Calculated properties

NaIn₂AlTe₄ [No. 23] (start: r²SCAN) was studied in GW (G0W0@r2SCAN), where its calculated band gap equals 2.1 eV.

Li₅BeTlB₃ [No. 25] was studied in a learned potential, on a structure that the potential relaxed and DFT didn't, where its volume by a learned potential, on a structure that it relaxed and DFT didn't equals 13.36 Å³ per atom, its formation energy by a learned potential, on a structure that it relaxed and DFT didn't equals -0.019 eV per atom and its energy above rivals by a learned potential, on a structure that it relaxed and DFT didn't equals 206 meV per atom.

Ga₄P₃SCl [No. 31] was studied in r2SCAN+D4, where its density-of-states mass of the electrons equals 2.76 mₑ, its electrons' least distance to the next band, among the states near their edge equals 0.00 eV, its electron mass in the lightest direction equals 0.47 mₑ, its electron mass in the heaviest direction equals 21.98 mₑ, its electrons' distance to the next band at their edge equals 0.02 eV and its density-of-states mass of the holes equals 0.68 mₑ.

TiMo₂ [No. 164] was studied in DFT-r2SCAN, where its density equals 8.44 g/cm³, its cohesive energy equals 5.43 eV/atom and its states at Fermi level equals 1.05 per eV per atom.

Within DFT-r2SCAN, MgPdGa [Pnma] is found to have a resistivity at 300 K of a square wire 8 nm wide in r2SCAN of 17.5 μΩ cm.

Within DFT-r2SCAN, TlAu₂InS₄ [No. 10] is found to have a net moment of 0.0 μB/atom.

Within DFT-HSE06, In₃P₄H₃ [No. 186] is found to have a net moment of 0.0 μB/atom.

Within DFT-r2SCAN, orthorhombic LiMgN is found to have a density-of-states mass of the electrons of 0.56 mₑ, an electron mass in the lightest direction of 0.35 mₑ, an electron mass in the heaviest direction of 0.45 mₑ, an electrons' distance to the next band at their edge of 0.04 eV, a density-of-states mass of the holes of 3.03 mₑ and a hole mass in the lightest direction of 0.84 mₑ.